RPBE on r2SCAN+rVV10 geometries predicts that a shorted metal-ferroelectric-metal structure of Pca2_1 ZrO2(001) with Ti-terminated TiB2(0001) as top and bottom electrodes (single-domain slab with 8 cation planes, TiB2 in the AlB2 structure strained to fit it, atomically abrupt interfaces, polarization measured from the cubic fluorite structure) (remark: the same calculation in HSE06 missed its lab check; the film became distorted at an interface) has an electron barrier (interface that the polarization points away from) of 0.68 eV, an electron barrier (interface that the polarization points toward) of 0.33 eV, a hole barrier (interface that the polarization points away from) of 3.26 eV and a hole barrier (interface that the polarization points toward) of 3.61 eV. RPBE on r2SCAN+rVV10 geometries predicts that a Pca2_1 Hf0.5Zr0.5O2(111) ferroelectric capacitor with Ir(111) electrodes under short-circuit boundary conditions (6 cation planes thick, ordered alloy, fcc Ir strained to fit the film, abrupt single-domain model, polarization counted from cubic fluorite, with 1/2 N added for each outermost cation at its top interface, polarized toward the top interface) (remark: not checked against measurements) has an out-of-plane electric field in the film (negative if it opposes the polarization) of 0.9 MV/cm. PBEsol predicts that Ir_1 on monolayer WS2 (remark: the same calculation in r2SCAN+rVV10 missed its lab check on barriers) has a hopping diffusion barrier in the easiest direction of 1.417 eV. r²SCAN predicts that an O atom (bonded to 2 In and 2 Ga at 1.89 to 2.48 Å) in amorphous oxide with a metal composition of In:Ga:Zn = 2:1:2 (pristine, quenched model 7) (remark: such values missed their lab check; a learned potential made the glass) has a quadrupole coupling C_Q of ¹⁷O of 1.93 MHz and a field-gradient asymmetry η of 0.45. PBEsol predicts that the band of the Si-H stretch of SiH bonded to three Ge (one mode per cell) at the reacting site before the step Si-H* + Hf(NEtMe)4 → Si-Hf(NEtMe)3* + HNEtMe on H-passivated Si0.5Ge0.5(100)-2×1 surface with one H atom per dimer atom (cell area 1.2 nm²) (remark: not checked against measurements; one random arrangement of the alloy) has an infrared intensity (per cell, field normal to the surface) of 16 km/mol. r2SCAN+rVV10 gives the reaction Si-Si + HBr → Si-Br + H-Si of one molecule with one Si-Si bond in a-Si:H with C_H = 10 at.% (simulation cell: H12Si108) (lowest value found among bonds of this type) (remark: this method missed its lab check on reaction energies; a learned potential made the glass; some cells of the glass have a lower form) a reaction energy (from the free gas and the empty glass, negative if favourable) of -1.60 eV. rev-vdW-DF2 gives an ordered monolayer of the amine C18H39N (R-NH2 → RNH2*, R = octadecyl) on bare GaN(10-10) (4.06 molecules per nm², 2 per cell) (remark: this kind of calculation missed its lab check; such tilts were far too large; protons moved, so the layer isn't quite the equation's product) a mean tilt of the tails from the surface normal of 45 degrees. optB88-vdW on rev-vdW-DF2 geometries predicts that an ordered monolayer of the thiol C7H8S (R-SH → RS* + ½ H2, R = benzyl) on adsorbate-free Ir(111) surface (4.49 × 10¹⁴ molecules/cm², 2 per cell) (remark: not checked against measurements; noisy by about 0.05 eV) has a work function of the uncoated surface of 5.77 eV. PBE0-D3(BJ) on r2SCAN+rVV10 geometries gives the reaction Si-CH3 + CH3OH → Si-OCH3 + CH4 of one molecule with one Si-CH3 bond in porous OSG (SiCOH) with CH3/Si = 2/3 (Si27C18O45H54 cell) (representative scissile bond of 1.84 Å, attacked Si center bearing 3 O and 1 C, departing C bearing 3 H and 1 Si, angled 109°, 111° and 112° from that bond) (remark: the same calculation in r2SCAN+rVV10 missed its lab check on reaction energies; the glass is a bond-switching model) a reaction energy (from the free gas and the empty glass, with the by-product removed to the gas, negative if favourable) of -1.15 eV. HSE06 gives the Ir_Ti defect in rutile titanium dioxide (space group #136) (charge +3, spin 1, about D2h symmetry, nucleus: Ti with 6 O at 1.84 to 2.10 Å, 3.08 Å from the atom with the most spin, mean of 2 alike) (remark: the ground state is unsure) a net spin on the atom (in its Voronoi cell) of -0.001 electrons, a net s spin on the atom (in its PAW sphere) of 0.002 electrons, a net p spin on the atom (in its PAW sphere) of 0.005 electrons and a net d spin on the atom (in its PAW sphere) of -0.007 electrons. HSE06 on r2SCAN geometries predicts that an O atom (bonded to 3 In and 1 Zn; 3.75 Å from the defect) at interstitial H (charge -1; as a hydroxyl; nearest metals Zn at 2.4 Å, Ga at 2.4 Å, In at 2.6 Å, In at 2.8 Å and Zn at 3.0 Å) in amorphous oxide with a metal composition of In:Ga:Zn = 2:1:3 (remark: such values missed their lab check; a learned potential made the glass; metals trap two of the electrons, and in HSE06 such forms are almost never as stable as charge +1) has a quadrupole coupling C_Q of ¹⁷O of 2.65 MHz. HSE06 gives Pd on Ga's site in zinc-blende GaAs (space group F-43m) (charge 0, spin 3/2, about Td symmetry, nucleus: As with 4 Ga at 2.45 to 2.46 Å, 6.18 Å from the atom with the most spin, mean of 12 alike) (remark: the ground state is unsure; the isotropic part lacks core polarization; in a test radical the isotropic part was over 25% off the all-electron value) an isotropic ⁷⁵As hyperfine coupling a of 12.5 MHz and an axial ⁷⁵As hyperfine coupling b (A∥ = a + 2b) of 3.98 MHz.